Computed values

BiTeSe (C2/m) was studied in r²SCAN and r²SCAN+rVV10, where its electronic permittivity equals 19.9, its ionic permittivity equals 27.9, its refractive index equals 4.46, its birefringence equals 2.086, its reflectance below the gap equals 0.401 and its electronic polarisability equals 20.3 Å³ per formula unit.
Within HSE06 + SOC, hole-type charge carriers in β-dimagnesium diphosphate is found to have a Seebeck coefficient at 300 K (doping 1e+18 per cm³) of 635 μV/K, a Seebeck coefficient at 300 K (doping 1e+19 per cm³) of 437 μV/K, a Seebeck coefficient at 300 K (doping 1e+20 per cm³) of 246 μV/K and a Seebeck coefficient at 300 K (doping 1e+21 per cm³) of 91 μV/K.